crystal  space group  system  theory  remark  result
PrAg₂Ge₂ (101)  I4/mmm  -  r²SCAN  -  work function 2.76 eV
NaTlF₄  I4₁/amd  -  r²SCAN  -  magnetic moment 0.00 Bohr magnetons per atom
CsLiCdS₂  I4̄m2  -  r²SCAN+rVV10  -  theoretical smallest direct gap 2.70 eV
NdRh₂In₇  I4/mmm  -  r²SCAN  -  mass density 8.36 g/cm^3; decomposition energy ΔE_d (compound minus competing phases) 35 meV/atom; density of states at the Fermi level 0.48 per eV per atom
Sc₆WO₁₂  R3̄  -  r²SCAN  -  E_ST(h⁺) 0.60 eV; self-trapped hole level depth 1.91 eV
Pb₇BeI₁₆  Cm  spin polarization neglected  rev-vdW-DF2  -  E_form -0.59 eV atom⁻¹
Li₂PtAl  F4̄3m  -  r²SCAN  -  E_form -0.73 eV atom⁻¹
Nb in a dilute Cu–Nb alloy at 500 °C and +0.9 GPa  -  -  VASP (PBE)  positive pressure is hydrostatic tension  solute–vacancy binding energy 0.103 eV; solute relaxation volume 9.27 Å^3; hopping attempt frequency 5.13 THz; log10 of the solute diffusion coefficient in cm²/s -12.71
SnS grown at 400 °C (anion share 1) with Na at a doping level of 10^19.1 cm⁻³  -  -  Ours   (r²SCAN)  an upper limit  log10 of the compensating charge concentration in cm⁻³ 12
CdTe grown in a hydrogen ambient (10^0 bar, 800 °C, anion share 0) with P at a doping level of 10^17 cm⁻³  -  -  Ours   (r²SCAN)  -  log₁₀ of the hole density in cm⁻³ 16.97; dopant chemical potential relative to saturation -1.01 eV
Au₂ZrGa (110)  Fm3̄m  -  r²SCAN  perhaps lowered by a distortion  specific surface energy 1.05 J/m2
Ta₄N₅  I4/m  -  r²SCAN  -  E_form -1.27 eV atom⁻¹